DFT results

2D heterostructure ScOBr/BiTeI | r2SCAN+rVV10 | binding energy per unit area: 9.21 meV Å⁻² | van der Waals gap: 3.62 angstrom | interfacial dipole shift: -0.0336 eV
PtSe2 on PtSSe | r2SCAN+rVV10 | binding energy per unit area: 14.9 meV Å⁻² | van der Waals gap: 3.44 angstrom | interfacial dipole shift: 0.0170 eV
2D heterostructure InOCl/HfNCl | r2SCAN+rVV10 | binding energy per unit area: 10.3 meV Å⁻² | van der Waals gap: 3.26 angstrom | interfacial dipole shift: 0.0187 eV
2D heterostructure WSeS/Mo₀.₇₅W₀.₂₅Se₂ | r2SCAN+rVV10 | binding energy per unit area: 17.5 meV Å⁻² | van der Waals gap: 3.47 angstrom | interfacial dipole shift: 0.0243 eV
MgCl2 on BiITe | r2SCAN+rVV10 | binding energy per unit area: 9.07 meV Å⁻² | van der Waals gap: 3.64 angstrom | interfacial dipole shift: -0.0791 eV
2D heterostructure ZrSe₂/WSeTe | r2SCAN+rVV10 (remark: unreliable, as it has next to no gap) | binding energy per unit area: 16.2 meV Å⁻² | van der Waals gap: 3.65 angstrom | interfacial dipole shift: 0.448 eV
2D heterostructure phosphorene/ZrSSe | r2SCAN+rVV10 | binding energy per unit area: 16.7 meV Å⁻² | van der Waals gap: 3.40 angstrom | interfacial dipole shift: -0.0888 eV
LaOBr on PtS2 | r2SCAN+rVV10 | binding energy per unit area: 11.7 meV Å⁻² | van der Waals gap: 3.36 angstrom | interfacial dipole shift: -0.113 eV
2D heterostructure InSe/GeBi₂Te₄ | r2SCAN+rVV10 | binding energy per unit area: 12.8 meV Å⁻² | van der Waals gap: 3.59 angstrom | interfacial dipole shift: 0.0226 eV
2D heterostructure Mo₀.₂₅W₀.₇₅S₂/MoSTe | r2SCAN+rVV10 | binding energy per unit area: 18.0 meV Å⁻² | van der Waals gap: 3.67 angstrom | interfacial dipole shift: 0.0956 eV
PtSSe on PdSe2 | r2SCAN+rVV10 | binding energy per unit area: 15.3 meV Å⁻² | van der Waals gap: 3.30 angstrom | interfacial dipole shift: 0.00614 eV
2D heterostructure YOBr/MgAl₂S₄ | r2SCAN+rVV10 | binding energy per unit area: 10.2 meV Å⁻² | van der Waals gap: 3.86 angstrom | interfacial dipole shift: 0.0238 eV
WSi2N4 on BiTeI | r2SCAN+rVV10 | binding energy per unit area: 14.3 meV Å⁻² | van der Waals gap: 3.51 angstrom | interfacial dipole shift: -0.0839 eV
2D heterostructure PtTeS/MoTeS | r2SCAN+rVV10 | binding energy per unit area: 16.9 meV Å⁻² | van der Waals gap: 3.22 angstrom | interfacial dipole shift: 0.124 eV
2D heterostructure MoTe₂/MoS₂ | r2SCAN+rVV10 | binding energy per unit area: 17.5 meV Å⁻² | van der Waals gap: 3.63 angstrom | interfacial dipole shift: -0.109 eV
2D heterostructure LaOBr/GaSe | r2SCAN+rVV10 | binding energy per unit area: 10.7 meV Å⁻² | van der Waals gap: 3.56 angstrom | interfacial dipole shift: -0.0538 eV
2D heterostructure WSSe/phosphorene | r2SCAN+rVV10 | binding energy per unit area: 18.8 meV Å⁻² | van der Waals gap: 3.52 angstrom | interfacial dipole shift: -0.0851 eV
Ca(OH)2 on Mo0.5W0.5S2 | r2SCAN+rVV10 | binding energy per unit area: 13.8 meV Å⁻² | van der Waals gap: 2.37 angstrom | interfacial dipole shift: -0.158 eV
2D heterostructure InOBr/ZrSSe | r2SCAN+rVV10 | binding energy per unit area: 11.0 meV Å⁻² | van der Waals gap: 3.42 angstrom | interfacial dipole shift: -0.0510 eV
2D heterostructure WSeS/ZrSSe | r2SCAN+rVV10 | binding energy per unit area: 15.6 meV Å⁻² | van der Waals gap: 3.36 angstrom | interfacial dipole shift: -0.0533 eV
2D heterostructure WS₂/MoSTe | r2SCAN+rVV10 | binding energy per unit area: 18.2 meV Å⁻² | van der Waals gap: 3.69 angstrom | interfacial dipole shift: 0.0999 eV
2D heterostructure LaOCl/WS₂ | r2SCAN+rVV10 | binding energy per unit area: 13.4 meV Å⁻² | van der Waals gap: 3.34 angstrom | interfacial dipole shift: -0.0698 eV
2D heterostructure MgPSe₃/MgAl₂S₄ | r2SCAN+rVV10 | binding energy per unit area: 11.8 meV Å⁻² | van der Waals gap: 3.56 angstrom | interfacial dipole shift: 0.0401 eV
arsenene on HfNI | r2SCAN+rVV10 | binding energy per unit area: 13.1 meV Å⁻² | van der Waals gap: 3.76 angstrom | interfacial dipole shift: 0.145 eV